DFT results

Formula & Symmetry & Case & Method & Remark & Result \\
\hline
iridium (Ir) & Fm-3m, cubic & Hᵢ migration, at the highest saddle for diffusion in three dimensions, H next to 3 Ir & r2SCAN & - & q_Bader(H) -0.12 e; QTAIM atomic basin volume of H 2.2 Å3 \\
H interstitial defect in amorphous InGaZnO₄ & - & charge 0, with H bonded to Zn at 1.67 Å, In at 1.91 Å, and 2.31 Å from the nearest O & r2SCAN & a learned potential made the glass & QB(H) -0.24 e \\
added hydrogen atom in amorphous Ta₃₆Si₁₄N₅₀ & - & in one cell, at the most stable site, with nearby atoms Ta 1.83, Ta 1.90, N 2.24 Å away & r2SCAN & a learned potential made the glass & partial charge on hydrogen from Bader analysis -0.46 e; approximate V̄_H per atom 1.0 Å3; largest shift in a host atom's position (one nitrogen atom) 0.11 angstrom \\
H_O (one H on an O site) in amorphous In-Ga-Zn oxide with In:Ga:Zn = 10:1:1 & - & charge 0, with H bonded to In at 1.87 Å, In at 2.14 Å, and 2.56 Å from the nearest O & r2SCAN & a learned potential made the glass & QB(H) -0.43 e \\